Simulation summary

A Si atom (bonded to 4 Br, and to N of the surface) of intact adsorbed SiBr4 on clean TiN(100) slab (adsorbed at a surface density of 0.86 × 10¹⁴ per cm²) was studied in r²SCAN+rVV10 (remark: partly dissociated, with a bond stretched by over 18%; at best metastable, as a reacted form is lower), where its Si–Br bond length equals 2.67 Å, its adsorbate–substrate bond distance d(Si–N) equals 1.88 Å and its vertical distance above the highest heavy atom of the adsorbate-free surface equals 2.3 Å.